Calculated properties

We ran r2SCAN with the coupling to phonons on hexagonal AlV3C2 in No. 194 and found that its electronic heat capacity coefficient calculated with r2SCAN, after any correction for spin-orbit interaction is 8.26 mJ/(mol K²).
We ran r2SCAN with the coupling to phonons on orthorhombic ZrSc4P5 in No. 71 and found that its electronic heat capacity coefficient calculated with r2SCAN, after any correction for spin-orbit interaction is 5.33 mJ/(mol K²).